DFT results

Formula  Space group  Functional  Remark  Result
Ca2 Ir3 Mg1  No. 194  DFT-r2SCAN  -  absorption of a small sphere in water (400 to 700 nm) 15 μm²/μm³; absorption of a small sphere in water (700 to 1350 nm) 2.9 μm²/μm³
Cu1 F4 Na2  No. 14  r2SCAN shifted to the HSE06 gap  -  refractive index at long wavelengths 1.40; electronic permittivity 1.97; refractive index at 589 nm 1.41; birefringence at long wavelengths 0.041; birefringence at 589 nm 0.044; Abbe number 77
Ba1 Ca1 H2 O8 P2  No. 14  DFT-r2SCAN  -  electron mass (at 8° from the normal to the ab plane) 0.49 m_e; electron mass (along b) 0.53 m_e; electron mass (at 8° from a) 0.54 m_e
C14H13O5P  P-1  r2SCAN+rVV10  -  nearest neighbours (H–O) 1.01 Å; nearest neighbours (C–H) 1.08 Å; nearest neighbours (C–O) 1.23 Å; nearest neighbours (C–C) 1.38 Å; nearest neighbours (P–O) 1.51 Å
Dy1 P1 S4  No. 142  DFT-r2SCAN  4f levels left out  energy above hull 0.0 meV/atom; density 3.90 g/cm³
La2 P1 Pd2 Sn1  No. 187  DFT-r2SCAN  -  plasma frequency 3.05 eV; rms Fermi velocity 4.29 ×10⁵ m/s; resistivity times mean free path 29.6 ×10⁻¹⁶ Ω m²; lowest plasma frequency 1.19 eV; highest plasma frequency 3.64 eV; resistivity times mean free path along best axis 23.8 ×10⁻¹⁶ Ω m²
Al9 Ca2 Cu3  No. 15  DFT-r2SCAN  -  mean Bader basin volume (Ca) 13.4 Å³; mean Bader basin volume (Cu) 22.2 Å³; mean Bader basin volume (Al) 15.8 Å³
Na3 Pa1 Se6 U2  No. 12  r2SCAN+rVV10  -  sizes of spin moments (with spin-orbit coupling, Pa) 1.12 μB; sizes of spin moments (with spin-orbit coupling, U) 2.49 μB